* O vacancy near the amorphous HfO2/amorphous Al2O3 interface, at a depth of 4.1 Å in amorphous HfO2 from interface 2, 3-fold coordinated by Hf: HSE06 (remark: one site in one model) spin-only total magnetic moment of the supercell, charge state +1 1 Bohr magnetons, d(Hf–Hf), shortest across the vacancy in the +1 charge state 4.12 angstrom, maximum Hirshfeld spin moment on a single atom (Hf), charge state +1 0.41 Bohr magnetons